Simulation summary

## orthorhombic ZnVO₃ [#63], (010)-oriented surface, 5.1 Å film
r2SCAN+rVV10 results
E_vac − E_VBM: 5.54 eV

## orthorhombic Ag₂SnSe₃ [#36], (010)-oriented surface, 7.3 Å film
HSE06 hybrid DFT results
E_vac − E_VBM: 5.99 eV

## tetragonal BaIn₂Te₄ [#97], (100)-oriented surface, 16.9 Å film
HSE06 hybrid DFT results
E_vac − E_VBM: 5.93 eV

## Ba2PtPd [P21/m], (010) surface, 6.9 Å film
LAK results
E_vac − E_VBM: 2.72 eV

## monoclinic InGa₂AsSb₂ [#8], (010)-oriented surface, 6.5 Å film
GAM results
E_vac − E_VBM: 4.61 eV

## monoclinic WMo₂S₆ [#8], 2D sheet, 4 layers
HSE06+D3(BJ) results
remark: doubtful
E_vac − E_VBM: 5.73 eV

## 12H-cadmium iodide [#164], 2D sheet, 1 layer
N12 results
E_vac − E_VBM: 6.10 eV

## monoclinic Ge₆TeSe₅ [#8], (010)-oriented surface, 5.9 Å film
DFT (PBEsol) results
E_vac − E_VBM: 4.83 eV

## KIO2F2 [Pca21], (100) surface, 4.1 Å film
r2SCAN+D4 results
E_vac − E_VBM: 7.35 eV

## tetragonal CdHg₂Zn₂Se₅ [#119], (100)-oriented surface, 6.3 Å film
DFT-LDA results
E_vac − E_VBM: 5.49 eV

## orthorhombic ordered In₀.₆Ga₀.₄P [#44], (100)-oriented surface, 8.0 Å film
TASK results
E_vac − E_VBM: 5.53 eV

## LaInOSe2 [P4/nmm], (101) surface, 7.8 Å film
HSE06 hybrid DFT results
E_vac − E_VBM: 4.72 eV

## monoclinic CuSn₂GaO₄ [#12], (100)-oriented surface, 11.3 Å film
r2SCAN meta-GGA results
E_vac − E_VBM: 4.71 eV

## SnGeSSe3 [Cm], sheet, 1 layer
vdW-DF2 results
remark: doubtful
E_vac − E_VBM: 6.01 eV

## cubic KNa₂P [#225], (110)-oriented surface, 10.1 Å film
DFT-LDA results
E_vac − E_VBM: 2.21 eV

## triclinic MgGeF₄ [#1], 2D sheet, 1 layer
HSE06 hybrid DFT results
E_vac − E_VBM: 7.90 eV